Computed values

monoclinic ZnCu2GeSeSTe2 (space group Cm, no. 8) by HSE06 -> ΔEf -0.38 eV atom⁻¹